Computed values

formula & symmetry & case & method & remark & calculated band gap in the cell [eV] & expt. \\
\hline
ScAsTe & No. 62 & - & HSE06, with r²SCAN's spin-orbit correction & - & 0.47 & - \\
YGaTe3 & No. 36 & - & HSE06, with r²SCAN's spin-orbit correction & - & 0.83 & - \\
silicon monoselenide (SiSe) & No. 36 & light: sun, lifetime: 1, gap: HSE06, bands: semilocal & HSE06, with r²SCAN's spin-orbit correction & - & 0.90 & - \\
antiperovskite Sr3GeO & No. 62 & - & HSE06, with r²SCAN's spin-orbit correction & - & 0.69 & - \\
RhSbAs & P21/c & light: sun, lifetime: 1, gap: HSE06, bands: semilocal, shift: 0.16 & HSE06, with r²SCAN's spin-orbit correction and a shift set by hand & with an input set by hand & 0.71 & band gap = 0.4 eV (ceramic, 300 to 500 K, thermal gap, approximate, resistivity vs temperature) \\
ZnGaAsS & No. 31 & light: 450, lifetime: 1, gap: HSE06, bands: semilocal & HSE06, with r²SCAN's spin-orbit correction & - & 1.98 & - \\
BeGeP2 & No. 122 & - & HSE06, with r²SCAN's spin-orbit correction & - & 1.59 & - \\
PrEr3S6 & No. 11 & - & HSE06, without spin-orbit coupling & 4f levels left out & 1.78 & - \\
chalcopyrite BeSnAs2 & I-42d & - & HSE06, with r²SCAN's spin-orbit correction & - & 1.21 & - \\
BeCdSn2P4 & No. 82 & - & HSE06, with r²SCAN's spin-orbit correction & - & 1.58 & - \\
GaAl2As3 & No. 9 & - & HSE06, with r²SCAN's spin-orbit correction & - & 1.98 & - \\
perovskite bismuth indate & No. 33 & - & HSE06, with r²SCAN's spin-orbit correction & - & 3.77 & - \\